According to DFT (r2SCAN), orthorhombic C1 Ge2 Sn7 in Imm2, orthorhombic has a formation energy per atom of 0.41 eV atom⁻¹.

At the GW (G₀W₀@PBE) level, monoclinic AgAuCl4 (silver tetrachloroaurate) in C2/m, monoclinic (+4.5% strain along [001], no Poisson relaxation) shows a computed VBM–CBM gap of 2.80 eV.